formula & symmetry & functional & E$_{f}$ [eV per atom] \\
\hline
AgPbH$_{2}$Cl$_{8}$ & P-1, #2 & r²SCAN+rVV10 & -0.7 \\